Computed values

Compound & Symmetry & Case & Theory & Remark & Energy of formation with atoms fixed at their unrelaxed positions [eV] & Change in total magnetization [μ_B] \\
\hline
Ti3NbN4 & Pm-3m & neutral N vacancy, site 3d at 0.5 0 0, N-rich & r2SCAN & - & 2.64 & 0.0 \\
Ca2MnIr3Ge4 & P-4m2 & neutral Ir vacancy, site 2g at 0 0.5 0.63, Ir-rich & r2SCAN & - & 1.52 & 0.0 \\
ScZn$_{12}$ & I4/mmm & v$_{Zn}^{×}$ defect, 8f position, fractional coordinates 0.25, 0.25, 0.25, zinc-rich environment & r2SCAN & - & 0.85 & 0.0 \\
HgCdO$_2$ & C2/m & v$_{Cd}^{×}$ defect, Cd-rich regime & r2SCAN & - & 6.51 & 1.9 \\
Y$_2$Ge$_2$O$_7$ & P4$_3$2$_1$2 & v$_{Y}^{×}$ defect, Y-rich regime & r2SCAN & - & 17.01 & 1 \\
Heusler Fe$_2$MnSi & - & v$_{Si}^{×}$ defect, Si-rich regime & r2SCAN & ends as Fe on Si's site beside a vacancy of Fe & 4.87 & 3.8 \\
YPtP & P$\bar{6}$m2 & v$_{Pt}^{×}$ defect, Pt-rich regime & r2SCAN & - & 2.01 & 0.0 \\
AgCd$_2$AlSe$_4$ & I$\bar{4}$2m & v$_{Al}^{×}$ defect, Al-rich regime & r²SCAN+rVV10 & - & 5.70 & 1 \\